Computed values

Compound, System, Method, Remark, "gas permeation barrier, taken as the maximum insertion energy along the easiest path through the glass with respect to the free gas [eV]", "Diffusion activation energy ED (maximum along the most favourable pathway through the glass, measured from the most stable site) [eV]"
low-density amorphous SiO₂ network, "one CO2 molecule, at one cell's bottleneck, centred 3.01 Å from the nearest atom of the undisturbed glass, closest contact C to O 3.00 Å", r2SCAN on r2SCAN+rVV10 geometries, "not checked against measurements; the glass is a bond-switching model; what the saddle joins is unconfirmed; a lower path may be missing; the top is approximate, as no saddle converged", -0.11, 0.10